Simulation summary

single N-for-O substitution in an amorphous oxide with cation composition In:Ga:Zn = 3:1:1, oxygen position formerly bound to one zinc (1.92 Å) and two indium atoms (2.06, 2.08 Å); r2SCAN meta-GGA (remark: a learned potential made the glass; not checked against measurements, and a related check on crystals missed; a single hole may be bound too weakly; one site in one model; includes a lasting rearrangement of the glass); effective U parameter (correlation energy): -0.14 eV
interstitial H near SiO2 on polar Al0.25Ga0.75N faces, 1.5 Å into amorphous SiO2 from interface 1 (metal-polar Al0.25Ga0.75N(0001)/SiO2), bonded to 1 N at charge +1 and to 1 Al at charge -1; HSE06 hybrid DFT (remark: one site in one model; the H stays a proton, with its electrons on the stack's own atoms; its depth differs with its charge; this method missed its lab check); effective electron correlation energy, U_eff, of the defect in charge state 0: -1.93 eV
Si on C's site near the interface of nitrided SiO2 on the polar faces of 4H-SiC, 5.8 Å into the 4H-SiC from interface 2, the C face, (000-1), of 4H-SiC against nitrided SiO2, at a site bonded to 4 Si; HSE06 hybrid DFT (remark: one site in one model; this method missed its lab check); effective electron correlation energy, U_eff, of the defect in charge state +1: 0.56 eV
Al vacancy close to the Al0.25Ga0.75N(0001)/Al2O3 interface, 6.0-Å depth in Al0.25Ga0.75N relative to interface 1, (0001) (Ga-polar) Al0.25Ga0.75N face adjoining Al2O3, bonded to 4 N atoms; TASK (remark: one site in one model; the defect moves or rebonds away from this site; the same calculation in HSE06 missed its lab check); effective electron correlation energy, U_eff, of the defect in charge state +3: 1.02 eV
Ga vacancy near the In0.5Ga0.5As(110)/Al2O3 interface, in In0.5Ga0.5As, 9.1 Å off interface 2, lower face (110) of In0.5Ga0.5As against Al2O3, bonded to 4 As; TASK (remark: one site in one model; the defect moves or rebonds away from this site; the same calculation in HSE06 missed its lab check); effective electron correlation energy, U_eff, of the defect in charge state +2: -0.81 eV; effective electron correlation energy, U_eff, of the defect in charge state +1: 1.68 eV; effective electron correlation energy, U_eff, of the defect in charge state 0: -0.32 eV; effective electron correlation energy, U_eff, of the defect in charge state -1: -0.27 eV
interstitial O atom in the vicinity of the a-HfO2/a-In2O3 interface, charge-dependent bonding (+2: 2 In + 1 O, -2: 3 In), 5.0 Å within a-In2O3 from interface 2; TASK (remark: one site in one model; includes a wider rearrangement of the stack; the defect moves or rebonds away from this site; not converged with the cell's size; its depth differs with its charge; the same calculation in HSE06 missed its lab check); effective electron correlation energy, U_eff, of the defect in charge state +1: -0.53 eV; effective electron correlation energy, U_eff, of the defect in charge state 0: 1.37 eV
V_O near the a-SiO2/β-Ga2O3(010) interface, z = 3.1 Å into a-SiO2 (z = 0 at interface 1), bonding neighbors: 2 Si; TASK (remark: one site in one model; a nearby site is lower; a lower state of another sort isn't counted; the same calculation in HSE06 missed its lab check); effective electron correlation energy, U_eff, of the defect in charge state +1: -1.39 eV
single arsenic vacancy near the interface of fully strained In0.5Al0.5As on (001)-oriented In0.5Ga0.5As, 8.1 Å into In0.5Al0.5As from interface 2, local environment 2 Al + 2 In; HSE06 hybrid DFT (remark: one site in one model; this method missed its lab check); effective electron correlation energy, U_eff, of the defect in charge state 0: -0.18 eV
near-interface Ga_Hf in an a-HfO2/a-In3GaZn2O8 stack, z = 1.2 Å into a-HfO2 (z = 0 at interface 2), bonding neighbors: 6 O; HSE06 hybrid DFT (remark: one site in one model; involves a charge at which the stack's own anions bond to each other; this method missed its lab check); effective electron correlation energy, U_eff, of the defect in charge state 0: -0.88 eV
single aluminum vacancy near the interface of fully strained Al0.5Ga0.5N on (0001)-oriented GaN, 6.0 Å deep in Al0.5Ga0.5N, from interface 2 (N-polar (000-1) GaN against Al0.5Ga0.5N), 4-fold N coordinated; r2SCAN meta-GGA (remark: one site in one model; the same calculation in HSE06 missed its lab check); effective electron correlation energy, U_eff, of the defect in charge state -1: 0.45 eV; effective electron correlation energy, U_eff, of the defect in charge state -2: 0.24 eV
N vacancy close to the GaN(1-100)/Si3N4 interface, z = 4.1 Å into a-Si3N4 (z = 0 at interface 2), bonding neighbors: 3 Si; TASK (remark: one site in one model; the same calculation in HSE06 missed its lab check); effective electron correlation energy, U_eff, of the defect in charge state 0: -0.21 eV
Ga vacancy near the pseudomorphic Al0.25Ga0.75N/GaN(0001) interface, 6.1 Å deep in Al0.25Ga0.75N, from interface 2 (N-polar (000-1) GaN against Al0.25Ga0.75N), 4-fold N coordinated; r2SCAN meta-GGA (remark: one site in one model; a broken-symmetry spin state; the same calculation in HSE06 missed its lab check); effective electron correlation energy, U_eff, of the defect in charge state 0: 0.92 eV